Calculated properties

When an O atom (of a hydroxyl; neighbours Zn at 1.91 Å (which has 3 O), Ga at 1.95 Å (4 O); H at 0.972 Å; 0.97 Å from the defect) at interstitial H (charge +1; as a hydroxyl; nearest metals Zn at 2.4 Å, Ga at 2.5 Å, Zn at 2.7 Å, Zn at 3.3 Å and Zn at 3.3 Å) in low-density a-InGaZnO4 model with ρ = 4.75 g·cm⁻³ is calculated with LAK on r2SCAN geometries (remark: such values missed their lab check; a learned potential made the glass; includes a lasting rearrangement of the glass), the electric quadrupole coupling constant C_Q of the O-17 nucleus is 6.92 MHz and the EFG asymmetry parameter η is 0.84.